Calculated properties

Crystal  Symmetry  Theory  Plasma energy [eV]  √⟨v_F²⟩ [×10⁵ m/s]  Resistivity–mean free path product (ρλ) [×10⁻¹⁶ Ω m²]  Minimum plasma frequency [eV]  ħω_p (max) [eV]  ρ × λ (best axis) [×10⁻¹⁶ Ω m²]
MgPdGa  Pnma  r²SCAN  5.24  7.63  14.4  4.01  6.59  9.14